Relaxed structures from a DFT study of a free-standing (110) film of 6 cation layers cut from rutile (P42/mnm) SnO2; 2×1 cell, bare, doped with 2 Al for Sn and 1 O vacancy per 43 Å² cell

They can include metastable forms, forms that only their symmetry keeps from distorting, and reference structures, such as a clean host or a free molecule. Many lattices were held, and may come from another functional. Learned potentials proposed many of the starting structures, and made any amorphous part.

A film (2 Al, 47 O and 22 Sn atoms), relaxed in r2SCAN+rVV10:
71
Lattice="6.4011 0 0 0 6.7145 0 0 0 33.4" pbc="T T F"
O 0 3.342 6.98
O 3.2 3.342 6.98
Sn 1.6 3.345 8.147
Sn 4.8 3.345 8.147
O 1.6 1.234 8.22
O 4.8 1.234 8.22
O 1.6 5.456 8.22
O 4.8 5.456 8.22
Sn 0 6.703 8.487
Sn 3.2 6.703 8.487
O 0 3.347 9.601
O 3.2 3.347 9.601
O 0 6.71 10.473
O 3.2 6.71 10.473
Sn 0 3.353 11.631
Sn 3.2 3.353 11.631
O 1.6 2.036 11.711
O 4.8 2.036 11.711
O 1.6 4.671 11.705
O 4.801 4.671 11.705
Sn 1.6 6.711 11.804
Sn 4.801 6.711 11.804
O 0 6.71 13.072
O 3.2 6.71 13.072
O 0 3.36 13.719
O 3.2 3.36 13.719
Sn 1.6 3.36 15.023
Sn 4.801 3.36 15.023
Sn 0 0.002 15.125
Sn 3.2 0.002 15.125
O 1.6 1.304 15.085
O 4.801 1.304 15.084
O 1.6 5.414 15.089
O 4.801 5.414 15.088
O 0 3.359 16.341
O 3.2 3.359 16.341
O -0.001 0.006 17.164
O 3.201 0.006 17.164
O 1.6 2.059 18.425
O 4.801 2.059 18.419
Sn 3.201 3.363 18.392
Sn 6.4 3.363 18.392
O 1.6 4.666 18.421
O 4.801 4.667 18.42
Sn 1.6 0.005 18.471
Sn 4.801 0.006 18.474
O 0.002 0.005 19.77
O 3.198 0.005 19.77
O 3.203 3.363 20.454
O 6.398 3.363 20.454
Sn 1.6 3.361 21.729
Sn 3.205 0.009 21.835
Sn 6.397 0.009 21.835
O 1.6 1.316 21.816
O 4.801 1.328 21.761
Sn 4.801 3.365 21.753
O 1.6 5.41 21.796
O 4.801 5.406 21.789
O 0.002 3.369 23.078
O 3.199 3.369 23.078
O 3.261 0.017 23.865
O 6.341 0.017 23.865
Al 0.238 3.633 24.804
Al 2.962 3.633 24.803
O 1.6 4.789 25.081
O 1.6 2.371 25.153
O 4.801 4.155 25.205
Sn 1.6 0.223 25.269
Sn 4.801 6.364 25.284
O 3.253 0.115 26.42
O 6.349 0.116 26.42

A film (2 Al, 47 O and 22 Sn atoms), relaxed in r2SCAN+rVV10:
71
Lattice="6.4011 0 0 0 6.7145 0 0 0 33.2" pbc="T T F"
O 3.186 3.388 6.978
O 6.387 3.388 6.978
Sn 1.586 3.386 8.145
Sn 4.787 3.386 8.144
O 1.587 1.276 8.205
O 4.787 1.276 8.206
O 1.587 5.497 8.211
O 4.787 5.497 8.211
Sn 3.187 0.03 8.474
Sn 6.388 0.03 8.475
O 3.187 3.385 9.598
O 6.388 3.385 9.598
O 3.188 0.032 10.461
O 6.389 0.032 10.462
Sn 3.189 3.388 11.629
Sn 6.389 3.388 11.629
O 1.588 2.071 11.705
O 4.789 2.071 11.705
O 1.588 4.705 11.701
O 4.789 4.705 11.7
Sn 1.589 0.031 11.793
Sn 4.787 0.031 11.793
O 3.189 0.03 13.063
O 6.388 0.03 13.059
O 3.19 3.39 13.717
O 6.388 3.39 13.717
Sn 1.589 3.389 15.02
Sn 4.789 3.389 15.023
Sn 3.188 0.031 15.118
Sn 6.39 0.032 15.108
O 1.588 1.334 15.076
O 4.79 1.333 15.08
O 1.588 5.444 15.077
O 4.79 5.445 15.081
O 3.188 3.389 16.34
O 6.391 3.389 16.34
O 6.394 0.033 17.146
O 3.186 0.032 17.156
Sn 4.803 0.032 18.447
O 1.59 2.085 18.42
O 4.789 2.084 18.411
Sn 3.191 3.389 18.395
Sn 6.39 3.389 18.393
O 1.59 4.694 18.421
O 4.79 4.694 18.411
Sn 1.577 0.032 18.462
O 3.199 0.032 19.732
O 6.382 0.034 19.776
O 6.383 3.386 20.447
O 3.2 3.389 20.461
Sn 3.188 0.029 21.743
O 1.576 1.338 21.762
O 4.808 1.33 21.843
Sn 1.577 3.387 21.752
Sn 4.806 3.389 21.766
O 1.573 5.438 21.762
O 4.811 5.448 21.832
Sn 0.001 0.033 21.889
O 3.19 3.393 23.047
O 6.395 3.391 23.071
O 3.102 0.011 23.725
O 0.085 0.029 24.075
Al 0.04 3.386 24.874
Al 1.761 6.606 24.964
Sn 4.65 0.029 25.057
Sn 3.14 3.37 25.063
O 1.477 2.145 25.195
O 4.894 2.136 25.204
O 4.896 4.62 25.213
O 1.486 4.706 25.158
O 3.058 0.014 26.222

A film (2 Al, 47 O and 22 Sn atoms), relaxed in r2SCAN+rVV10:
71
Lattice="6.4011 0 0 0 6.7145 0 0 0 33.7" pbc="T T F"
O 3.178 3.357 7.019
O 6.379 3.357 7.019
Sn 1.578 3.365 8.185
Sn 4.778 3.365 8.185
O 1.578 1.255 8.267
O 4.778 1.254 8.266
O 1.578 5.476 8.253
O 4.778 5.476 8.253
Sn 3.178 0.007 8.529
Sn 6.379 0.007 8.529
O 3.178 3.372 9.639
O 6.379 3.372 9.639
O 3.178 0.003 10.516
O 6.378 0.003 10.516
O 1.578 2.048 11.742
O 4.778 2.048 11.743
Sn 3.178 3.366 11.669
Sn 6.378 3.365 11.669
Sn 1.578 0.008 11.847
Sn 4.778 0.008 11.848
O 1.578 4.683 11.752
O 4.778 4.683 11.753
O 3.177 0.014 13.117
O 6.379 0.015 13.115
O 3.177 3.36 13.757
O 6.379 3.359 13.757
O 1.578 1.31 15.14
O 4.778 1.311 15.136
Sn 1.578 3.366 15.061
Sn 4.777 3.366 15.058
O 1.576 5.421 15.122
O 4.779 5.42 15.118
Sn 3.178 0.006 15.173
Sn 6.378 0.007 15.168
O 3.179 3.38 16.378
O 6.377 3.376 16.376
O 3.182 6.695 17.21
O 6.375 6.701 17.208
O 1.581 2.053 18.421
O 4.774 2.052 18.431
Sn 6.378 3.349 18.423
Sn 3.177 3.358 18.429
Sn 1.573 0.002 18.509
Sn 4.784 0.001 18.523
O 1.573 4.662 18.485
O 4.781 4.661 18.49
O 3.171 0.034 19.803
O 6.388 0.052 19.829
O 3.165 3.303 20.491
O 6.38 3.264 20.477
O 4.798 5.385 21.705
Sn 1.558 3.327 21.78
Sn 4.78 3.34 21.773
O 1.571 5.39 21.799
Sn 3.19 6.679 21.846
O 4.756 1.299 21.896
Sn 6.375 6.702 21.917
O 1.602 1.28 21.959
O 3.161 3.397 23.109
O 6.363 3.459 23.086
O 3.31 6.28 23.864
O 6.292 0.032 23.956
Al 3.132 4.534 24.437
Al 0.131 3.726 24.869
O 1.541 4.833 25.124
O 4.801 4.454 25.164
O 0.81 2.244 25.414
Sn 4.804 6.567 25.407
Sn 1.379 0.352 25.486
O 3.178 0.48 26.316
O 6.268 6.588 26.681

A film (2 Al, 47 O and 22 Sn atoms), relaxed in r2SCAN+rVV10:
71
Lattice="6.4011 0 0 0 6.7145 0 0 0 33.3" pbc="T T F"
O 3.162 3.304 7.001
O 6.364 3.304 7.001
O 1.562 1.195 8.243
O 4.763 1.195 8.24
Sn 1.562 3.307 8.168
Sn 4.763 3.307 8.166
O 1.562 5.418 8.242
O 4.763 5.418 8.24
Sn 3.163 6.664 8.514
Sn 6.363 6.664 8.516
O 3.164 3.307 9.621
O 6.362 3.307 9.621
O 3.165 6.667 10.502
O 6.361 6.666 10.503
Sn 6.364 3.31 11.65
O 1.562 1.992 11.73
O 4.763 1.993 11.737
Sn 3.161 3.31 11.65
O 1.563 4.628 11.725
O 4.763 4.626 11.734
Sn 1.564 6.667 11.833
Sn 4.761 6.667 11.839
O 3.16 6.666 13.109
O 6.366 6.666 13.102
O 3.155 3.316 13.737
O 6.372 3.317 13.737
Sn 4.763 3.316 15.023
O 1.562 1.261 15.127
O 4.765 1.261 15.099
Sn 1.563 3.318 15.052
O 1.562 5.374 15.132
O 4.764 5.37 15.115
Sn 3.166 6.675 15.174
Sn 6.361 6.674 15.156
O 3.18 3.311 16.352
O 6.347 3.311 16.352
O 3.188 6.689 17.219
O 6.338 6.686 17.201
O 1.565 4.648 18.323
O 1.565 2.008 18.384
Sn 3.15 3.328 18.396
Sn 6.381 3.326 18.396
O 4.765 2.021 18.509
O 4.765 4.621 18.505
Sn 1.538 6.684 18.489
Sn 4.786 6.676 18.547
O 3.123 6.64 19.803
O 6.397 6.681 19.883
O 0.129 3.406 20.419
O 3.022 3.356 20.433
Al 1.547 3.011 21.591
Sn 4.792 3.573 21.558
O 1.469 1.193 21.699
O 4.857 1.496 21.717
O 4.839 5.599 21.693
Sn 3.28 0.255 21.773
Al 6.222 0.267 21.778
O 3.011 3.436 22.79
O 0.144 3.488 22.792
O 6.39 6.695 23.6
O 3.109 6.61 23.691
Sn 3.143 3.399 24.769
Sn 6.383 3.378 24.758
O 4.756 2.124 24.906
O 1.568 2.119 25.04
Sn 1.534 0.019 25.139
Sn 4.783 0.014 25.102
O 4.77 4.616 25.054
O 1.553 4.622 25.196
O 3.176 0.069 26.258
O 6.344 0.076 26.299

A film (2 Al, 47 O and 22 Sn atoms), relaxed in r2SCAN+rVV10:
71
Lattice="6.4011 0 0 0 6.7145 0 0 0 33.3" pbc="T T F"
O 3.179 3.345 7.008
O 6.377 3.345 7.008
Sn 1.577 3.323 8.17
Sn 4.778 3.326 8.174
O 1.578 1.211 8.299
O 4.778 1.214 8.315
O 1.577 5.429 8.371
O 4.778 5.432 8.367
Sn 3.177 6.686 8.64
Sn 6.379 6.687 8.64
O 3.174 3.293 9.623
O 6.382 3.292 9.623
O 3.171 0.017 10.626
O 6.386 0.017 10.626
Sn 3.181 3.348 11.63
Sn 6.376 3.348 11.63
O 4.778 4.674 11.676
O 1.578 2.033 11.815
O 4.778 2.031 11.822
O 1.578 4.659 11.757
Sn 1.578 6.698 11.986
Sn 4.778 6.7 11.969
O 3.192 6.668 13.259
O 6.365 6.668 13.259
O 3.235 3.442 13.699
O 6.322 3.442 13.699
Sn 4.778 2.948 14.93
O 4.778 0.964 15.042
O 1.578 1.458 15.028
Sn 1.578 3.582 14.953
O 1.578 5.625 15.049
Al 0.203 0.229 15.084
Al 2.952 0.229 15.084
O 3.259 3.478 16.194
O 6.297 3.478 16.194
O 3.183 0.01 16.893
O 6.373 0.01 16.893
Sn 1.577 0.034 18.218
Sn 4.778 0.041 18.217
O 1.577 2.101 18.182
O 4.778 2.096 18.197
Sn 3.183 3.404 18.229
Sn 6.373 3.404 18.229
O 1.578 4.69 18.222
O 4.778 4.707 18.297
O 3.174 0.059 19.541
O 6.382 0.059 19.541
O 3.173 3.374 20.261
O 6.382 3.375 20.261
Sn 1.577 3.393 21.53
Sn 4.778 3.395 21.523
Sn 3.177 0.038 21.631
Sn 6.378 0.038 21.631
O 1.577 1.355 21.595
O 4.778 1.356 21.588
O 1.577 5.433 21.565
O 4.778 5.434 21.566
O 3.179 3.404 22.849
O 6.376 3.405 22.849
O 3.178 0.023 23.67
O 6.377 0.023 23.67
Sn 3.177 3.394 24.836
Sn 6.377 3.394 24.835
Sn 1.576 0.035 25.124
Sn 4.777 0.035 25.124
O 1.577 2.146 25.077
O 4.777 2.145 25.078
O 1.577 4.638 25.1
O 4.777 4.638 25.103
O 3.176 0.045 26.292
O 6.377 0.045 26.292
